Simulation summary

Task: estimate the r2SCAN result for orthorhombic GdRu₂Si in Cmcm, No. 63.
Answer: B0 158 GPa

Task: estimate the r2SCAN result for monoclinic Ba₃V₄O₁₃ in C2/c, No. 15.
Answer: elongation ratio of the Wulff shape 1.06, flatness of the Wulff construction 1.26, relative area of the most exposed facet family in the Wulff construction 33 %, Wulff-shape surface energy Σγ_hkl A_hkl/ΣA_hkl 0.48 J m-2, formation energy E_f of 5 nm NPs -2.886 eV atom⁻¹ and equilibrium crystal shape (ECS) sphericity Ψ 0.883

Task: estimate the DD-r2SCANH with spin-orbit coupling result for wolframite-type MgMoO4 in P2/c.
Answer: Eg^dir − Eg (DD-r2SCANH) 0.00 eV

Q: What does r2SCAN give for monoclinic InAl₃N₄ in Cm, No. 8?
A: The density ρ is 4.50 g/cm³, the energy relative to the most stable decomposition products is 85 meV/atom and the cohesive energy of the solid is 5.20 eV atom⁻¹.

Task: estimate the r2SCAN result for triclinic La₂MnN₃ in P1, No. 1.
Answer: density ρ 6.79 g/cm³, energy relative to the most stable decomposition products 9 meV/atom, cohesive energy of the solid 5.51 eV atom⁻¹ and DOS at EF 0.12 per eV per atom

Task: estimate the r2SCANh result for monoclinic TlAg₇Ga₈O₁₆ in C2/m, No. 12.
Answer: formation energy per atom -1.42 eV atom⁻¹

Task: estimate the r2SCAN result for tetragonal LaNiSb₂ in P4/nmm, No. 129.
Answer: density ρ 7.43 g/cm³, energy relative to the most stable decomposition products 43 meV/atom, cohesive energy of the solid 4.27 eV atom⁻¹ and DOS at EF 0.66 per eV per atom

Q: What does r2SCAN give for the (110) surface of Ge3Sb4O12 in I-43d?
A: The E_surf is 0.68 J m-2.

Q: What does r2SCAN give for a (110)-oriented chalcopyrite ZnSnP₂ surface in I-42d, No. 122?
A: The E_surf is 0.83 J m-2.

Q: What does r2SCAN give for La3PtSi3 in Imm2 (remark: the magnetic order is undecided)?
A: The total magnetic moment per atom is 0.09 μB/atom.

Task: estimate the r2SCAN+rVV10 result for PbTiO4 in I41/a.
Answer: atomic volume 11.4 Å^3/atom

Q: What does r2SCAN+rVV10 give for Bi24ZrSb7S48 in P1?
A: The modulus of rigidity is 13 GPa and the Young's modulus E is 36 GPa.

Q: What does r2SCAN give for monoclinic Y₂SiO₅ in C2/c, No. 15?
A: The r2SCAN high-frequency relative permittivity is 3.15.

Task: estimate the r2SCAN result for hexagonal MnFe₆Ge in P-6m2, No. 187.
Answer: mean energy for a set of vacant lattice sites 1.50 eV

Task: estimate the r2SCAN, against HSE06's band edges result for copper in an interstitial position (Cuᵢ) in triclinic Ga₃AlO₆ in P-1, No. 2.
Answer: distance of the deepest charge transition level from the closer band edge 1.33 eV

Task: estimate the HSE06 result for NaPO3NH3 in P63.
Answer: calculated band gap Eg 7.06 eV

Q: What does r2SCAN give for a (210)-oriented orthorhombic La₃LuSe₆ surface in Pnnm, No. 58 (remark: may be polar)?
A: The E_surf is 0.75 J m-2.

Task: estimate the HSE06 result for orthorhombic TiSnO₄ in Pmn2₁, No. 31.
Answer: calculated smallest valence-to-conduction band separation at the same k-point 3.50 eV and calculated Eg^SOC 3.50 eV

Q: What does r2SCAN+rVV10 give for Sc2InTe4 in Cmcm?
A: The formation energy per atom is -1.07 eV atom⁻¹.

Task: estimate the r2SCAN result for B2 RuGa in Pm-3m, No. 221.
Answer: B0 227 GPa

Task: estimate the r2SCAN result for orthorhombic Li₂Pd₅Si in Cmcm, No. 63.
Answer: atomic volume 14.0 Å^3/atom

Task: estimate the r2SCAN result for a (001)-oriented tetragonal TiTa₂Nb₂ surface in I4/mmm, No. 139 (remark: on the Ti side of (001), next to Ti).
Answer: dissociation barrier of adsorbed NH₃ (r2SCAN) 0.64 eV and energy of the NH₃ dissociation transition state with the r2SCAN functional -0.292 eV

Q: What does the study of a defect (r2SCAN, against HSE06's band edges, with one trapped carrier's self-interaction removed) give for a gallium-on-tin substitution (Ga(Sn)) in cubic Bi₁₂SnO₂₀ in I23, No. 197?
A: The defect formation energy at mid-gap under the most favorable growth conditions is -0.57 eV and the E_form (lowest-energy defect site, midgap EF, growth conditions favouring the defect) is -0.57 eV.

Q: What does r2SCAN give for a neutral nitrogen-site vacancy (V(N)) in rhombohedral Zr₃TaN₄ in R-3m, No. 166 (nitrogen chemical potential at its upper limit)?
A: The defect formation enthalpy ΔHf is 2.08 eV.